crystal, space group, case, method, remark, result
Zr6Pt7Al16, Fm-3m, "Al migration by the interstitial mechanism, path: the easiest", r²SCAN on a learned potential's paths, -, diffusion barrier 6.28 eV
rock-salt sodium bromide, -, "Br diffusion via vacancies, 1+ charge state", RPA+ on r²SCAN's orbitals, -, migration barrier for the shortest hop (4.21 Å) 0.79 eV
rock-salt rubidium chloride, -, "Rb diffusion via vacancies, 1- charge state", DFT (r2SCAN), -, migration barrier for the shortest hop (4.68 Å) 0.64 eV
GeO2, -, "O migration by the vacancy mechanism, rutile, charge +2", hybrid DFT (HSE06), not checked against measurements, "hopping barrier ΔE_mig (single hop, 3rd shortest distance, d = 2.87 Å) 2.86 eV"
wurtzite gallium mononitride, -, "Cl interstitial migration, 1+ charge state", DFT (r2SCAN), this method missed its lab check, activation energy for 3D migration 1.03 eV
rock-salt magnesium monoxide, -, "C interstitial migration, neutral charge state, unpaired electrons: 2", DFT (r2SCAN), -, migration barrier for 3D diffusion 2.91 eV
Y3Al5O12, Ia-3d, "Cu migration by the interstitial mechanism, garnet, charge +1", DFT (r2SCAN), -, migration barrier for 3D diffusion 0.41 eV
ordered ferroelectric Hf0.5Zr0.5O2, -, "W interstitial migration, 2+ charge state", DFT (r2SCAN), -, migration energy (E_m) parallel to [0 0 1] 2.84 eV; diffusion barrier in the (0 1 0) plane (upper limit) 3.23 eV; activation barrier for 3D migration (upper bound) 3.94 eV